Computed values

With r2SCAN, we obtain for ZnMg<sub>2</sub>As<sub>2</sub> (Ibam) a modulus of the zinc nuclear quadrupole coupling e²Qq/h of 3.96 MHz, a highest-frequency Zn NQR line of 1.12 MHz, a principal EFG component V<sub>zz</sub> at the As site of 8.77 ×10²¹ V/m², an asymmetry parameter η of the As EFG tensor of 0.75, a modulus of the arsenic nuclear quadrupole coupling e²Qq/h of 66.0 MHz and a highest-frequency As NQR line of 35.9 MHz.
Calculations on BiRu<sub>2</sub>Sc (Fm-3m) with HSE06 yield a theoretical E<sub>gap</sub> of 0.0 eV.